Al6PAs3Sb2 (P3m1, trigonal), under 2 GPa; optB88-vdW; conduction-band effective mass: 0.16 mₑ
Mn4GaAlO7 (P63/mmc); PBE+U; a: 3.293 Å; c lattice constant: 34.42 Å
Sc2AlN3 (Immm); r2SCAN; a: 3.071 Å; cell parameter along the b axis: 4.446 Å; c lattice constant: 9.208 Å; theoretical density: 4.198 g/cc; average distance from each atom to its closest neighbor: 2.131 Å; minimum first-shell coordination distance d_min of N: 2.094 Å
ordered ReS0.5Se0.5Te (P3m1, trigonal), lattice fixed to that of W2SSeTe2; rev-vdW-DF2; net spin moment: 0.00 Bohr magnetons per atom
V2Nb3Ta2C7 (R3m); PET-OMat-S (machine-learned potential); atomic volume: 10.7 Å³ per atom
ordered PbSe0.875Te0.125 (C2/m, monoclinic), ε_biax = -1% in the (100) plane; r2SCAN; computed band gap E_g: 0.48 eV
MoNbSe4 (P-6m2), at 6 GPa; GFN1-xTB (tight binding); atomic volume: 17.2 Å³ per atom
InScSTe2, freestanding sheet, -1% equibiaxial in-plane strain; LAK; strain energy per atom: 2.521 meV per atom; average in-plane stress (tensile positive): -1.175 N/m
BaCuCoAs2 (F222, orthorhombic); PBE; a: 5.841 Å; cell parameter along the b axis: 5.846 Å; c lattice constant: 12.24 Å; theoretical density: 6.512 g/cc; average distance from each atom to its closest neighbor: 2.616 Å
B1 strontium monotelluride; PBE (remark: without LO-TO splitting); highest phonon wavenumber at q = 0 (without LO–TO splitting): 111 cm^-1
CsReS4 (I41/amd); HSE06@PBE; computed band gap E_g: 1.70 eV
manganese aluminum (Pm-3m, cubic); PW91 (remark: not the ground state); net spin moment: 0.00 Bohr magnetons per atom
ZnHgTe2 (P-4m2), +0.5% biaxial strain in the (001) plane; PBEsol; a: 4.465 Å; c lattice constant: 6.280 Å; theoretical density: 6.912 g/cc; average distance from each atom to its closest neighbor: 2.692 Å; minimum first-shell coordination distance d_min of Zn: 2.653 Å; longest Zn–X distance (X = first-shell neighbor): 2.653 Å
GeSi2N4 (Cc), -2% biaxial strain in the (001) plane; PBEsol; conduction-band effective mass: 0.99 mₑ
ordered Ga0.75Al0.25Sb (Cm, monoclinic); HSE06@PBE; computed band gap E_g: 0.86 eV
ordered W0.5Mo0.5S1.5Te0.5 (Imm2, orthorhombic), ε_biax = -2.25% in the (010) plane; MACE-MPA-0+D3(BJ) (machine-learned potential); atomic volume: 18.9 Å³ per atom
MgFeF4 (Cmmm), -0.75% uniaxial strain along [001]; PBE; atomic volume: 12.1 Å³ per atom
cubic perovskite lanthanum cobalt oxide; PBEsol (remark: doubtful); maximum site-projected spin moment: 1.331 μB
ordered Mg0.5Zn0.5O (P3m1, trigonal); r2SCAN (remark: doubtful: it includes the strain energy of another functional's geometry); formation energy: -2.30 eV per atom
TiSiO4 (I41md), at 4.5 GPa; PBE; atomic volume: 9.2 Å³ per atom
CaTiMoO6 (P312, trigonal), -2% uniaxial deformation along [0001]; AM05; computed band gap E_g: 2.62 eV
TaW2N3 (P-6m2); LDA; atomic volume: 10.1 Å³ per atom
ordered Hg0.5Zn0.5S (Cm, monoclinic); MACE-MPA-0+D3(BJ) (machine-learned potential); atomic volume: 22.5 Å³ per atom
TiWO5 (Pmn2_1, orthorhombic); MACE-MPA-0 (machine-learned potential); lowest ω_opt(Γ) (< 0 if imaginary): 35.89 cm^-1